crystal, symmetry, method, CBM effective mass [m0]
Hg4Te3Se, Pm, HSE06+D3(BJ), 0.17